Computed values

| Formula | Symmetry | System | Method | Remark | Result |
|---|---|---|---|---|---|
| CdMg5S6 | C2/m | holes | HSE06 + SOC | - | Seebeck coefficient at 600 K (doping 1e+18 per cm³) 629 μV/K; Seebeck coefficient at 600 K (doping 1e+19 per cm³) 433 μV/K; Seebeck coefficient at 600 K (doping 1e+20 per cm³) 258 μV/K; Seebeck coefficient at 600 K (doping 1e+21 per cm³) 144 μV/K |
| CaSn5Te6 | C2/m | electrons | r2SCAN + SOC | The undoped crystal's own electrons and holes change the coefficient by 10 μV/K or more up to 10¹⁸ per cm³ at 600 K and up to 10¹⁹ at 900 K, and the second set's often at heavier doping and lower temperature too. Those values hang on the gap, and on giving electrons and holes the same relaxation time. r2SCAN usually makes a gap too narrow. HSE06 gives these bands a gap of 0.51 eV | Seebeck coefficient at 600 K (doping 1e+18 per cm³) -420 μV/K; Seebeck coefficient at 600 K (doping 1e+19 per cm³) -356 μV/K; Seebeck coefficient at 600 K (doping 1e+20 per cm³) -207 μV/K; Seebeck coefficient at 600 K (doping 1e+21 per cm³) -80 μV/K |
| N6ScW2Y | C2/c | holes | HSE06 + SOC | - | Seebeck coefficient at 600 K (doping 1e+18 per cm³) 652 μV/K; Seebeck coefficient at 600 K (doping 1e+19 per cm³) 454 μV/K; Seebeck coefficient at 600 K (doping 1e+20 per cm³) 262 μV/K; Seebeck coefficient at 600 K (doping 1e+21 per cm³) 108 μV/K |
| SrCaGeS4 | P21/m | holes | HSE06 + SOC | - | Seebeck coefficient at 600 K (doping 1e+18 per cm³) 640 μV/K; Seebeck coefficient at 600 K (doping 1e+19 per cm³) 443 μV/K; Seebeck coefficient at 600 K (doping 1e+20 per cm³) 251 μV/K; Seebeck coefficient at 600 K (doping 1e+21 per cm³) 78 μV/K |
| Li6O6U | R-3m | holes | r2SCAN + SOC | - | Seebeck coefficient at 600 K (doping 1e+18 per cm³) 728 μV/K; Seebeck coefficient at 600 K (doping 1e+19 per cm³) 530 μV/K; Seebeck coefficient at 600 K (doping 1e+20 per cm³) 335 μV/K; Seebeck coefficient at 600 K (doping 1e+21 per cm³) 162 μV/K |
| Ca3Ga2Ge4O14 | C2 | electrons | r2SCAN + SOC | - | Seebeck coefficient at 600 K (doping 1e+18 per cm³) -463 μV/K; Seebeck coefficient at 600 K (doping 1e+19 per cm³) -268 μV/K; Seebeck coefficient at 600 K (doping 1e+20 per cm³) -103 μV/K |
| S3SbSc | P21/m | holes | r2SCAN + SOC | The undoped crystal's own electrons and holes change the coefficient by 10 μV/K or more up to 10¹⁸ per cm³ at 900 K, and the second set's often at heavier doping and lower temperature too. Those values hang on the gap, and on giving electrons and holes the same relaxation time. r2SCAN usually makes a gap too narrow. HSE06 gives these bands a gap of 1.31 eV | Seebeck coefficient at 600 K (doping 1e+18 per cm³) 534 μV/K; Seebeck coefficient at 600 K (doping 1e+19 per cm³) 337 μV/K; Seebeck coefficient at 600 K (doping 1e+20 per cm³) 154 μV/K; Seebeck coefficient at 600 K (doping 1e+21 per cm³) 39 μV/K |
| Rb2SrCr2O8 | R-3m | holes | r2SCAN + SOC | - | Seebeck coefficient at 600 K (doping 1e+18 per cm³) 786 μV/K; Seebeck coefficient at 600 K (doping 1e+19 per cm³) 588 μV/K; Seebeck coefficient at 600 K (doping 1e+20 per cm³) 390 μV/K; Seebeck coefficient at 600 K (doping 1e+21 per cm³) 200 μV/K |
| γ-InSe | R3m | electrons | HSE06 + SOC | - | Seebeck coefficient at 600 K (doping 1e+18 per cm³) -321 μV/K; Seebeck coefficient at 600 K (doping 1e+19 per cm³) -144 μV/K; Seebeck coefficient at 600 K (doping 1e+20 per cm³) -51 μV/K |
| O14PtSi2Sr8 | C2 | holes | HSE06 + SOC | The holes are so heavy that they may hop rather than move in bands, which the calculation assumes | Seebeck coefficient at 600 K (doping 1e+18 per cm³) 741 μV/K; Seebeck coefficient at 600 K (doping 1e+19 per cm³) 542 μV/K; Seebeck coefficient at 600 K (doping 1e+20 per cm³) 342 μV/K; Seebeck coefficient at 600 K (doping 1e+21 per cm³) 129 μV/K |
| ordered Mg0.5Zn0.5O | Pmc21 | holes | HSE06 + SOC | - | Seebeck coefficient at 600 K (doping 1e+18 per cm³) 806 μV/K; Seebeck coefficient at 600 K (doping 1e+19 per cm³) 608 μV/K; Seebeck coefficient at 600 K (doping 1e+20 per cm³) 410 μV/K; Seebeck coefficient at 600 K (doping 1e+21 per cm³) 218 μV/K |
| HgCd3S4 | Pmn21 | electrons | r2SCAN + SOC | - | Seebeck coefficient at 600 K (doping 1e+18 per cm³) -331 μV/K; Seebeck coefficient at 600 K (doping 1e+19 per cm³) -152 μV/K; Seebeck coefficient at 600 K (doping 1e+20 per cm³) -49 μV/K |
| CuPSiZr | P4/nmm | holes | HSE06 + SOC | - | Seebeck coefficient at 600 K (doping 1e+18 per cm³) -11 μV/K; Seebeck coefficient at 600 K (doping 1e+19 per cm³) -11 μV/K; Seebeck coefficient at 600 K (doping 1e+20 per cm³) -12 μV/K; Seebeck coefficient at 600 K (doping 1e+21 per cm³) -11 μV/K |
| O4SnTi | I41md | electrons | HSE06 + SOC | - | Seebeck coefficient at 600 K (doping 1e+18 per cm³) -598 μV/K; Seebeck coefficient at 600 K (doping 1e+19 per cm³) -401 μV/K; Seebeck coefficient at 600 K (doping 1e+20 per cm³) -212 μV/K; Seebeck coefficient at 600 K (doping 1e+21 per cm³) -72 μV/K |
| CN2OSr2 | R-3m | electrons | r2SCAN + SOC | - | Seebeck coefficient at 600 K (doping 1e+18 per cm³) -682 μV/K; Seebeck coefficient at 600 K (doping 1e+19 per cm³) -485 μV/K; Seebeck coefficient at 600 K (doping 1e+20 per cm³) -290 μV/K; Seebeck coefficient at 600 K (doping 1e+21 per cm³) -120 μV/K |
| S2Sn | Fd-3m | holes | r2SCAN + SOC | - | Seebeck coefficient at 600 K (doping 1e+18 per cm³) 827 μV/K; Seebeck coefficient at 600 K (doping 1e+19 per cm³) 628 μV/K; Seebeck coefficient at 600 K (doping 1e+20 per cm³) 430 μV/K; Seebeck coefficient at 600 K (doping 1e+21 per cm³) 233 μV/K |